Si(100)-(2×1), with one H on each dimer atom versus amorphous SiO2 with 4.1 OH per nm², initial uptake of tricarbonyl(trimethylenemethane)ruthenium after the inhibitor trimethoxy(propyl)silane (100 Pa; a full layer wherever it stays), precursor at 10 Pa | transition-state theory on r2SCAN+rVV10 (no better than guessing on published processes) (remark: this method missed its lab check on sticking probabilities; first steps on ideal surfaces, not a film's selectivity; one patch of a glass that a learned potential made; the reference surface relaxed to a lower form; the slab has a lower form; this approach missed its lab check on selectivity; uptake on H-terminated Si is rough) | log10(uptake rate on H-terminated Si / uptake rate on SiO2) at 150 °C -10.1